Simulation summary

When Be2Nb2O7 (C2/c) is calculated with HSE06, the calculated least direct gap is 3.31 eV, the calculated band gap with spin-orbit coupling is 3.17 eV, the density is 4.78 g/cm³ and the energy above competing phases is 148 meV/atom.
When GaHfNbO6 (I-4) is calculated with Meep, on r2SCAN with the gap of HSE06, the wire-grid extinction ratio at 193 nm is 46.2 dB and the wire-grid transmittance at 193 nm is 27 %.
We ran r²SCAN on a (11-20) slab of C40 NbSi2 (P6_222) and found that its surface energy is 2.18 J/m².
We ran Meep, on r2SCAN on W23Si44Bi8As2 (P4/mmm) (gap: HSE06, wavelength: 365, period: 100, width: 30, height: 150) and found that its wire-grid extinction ratio at 365 nm is 46.0 dB and its wire-grid transmittance at 365 nm is 61 %.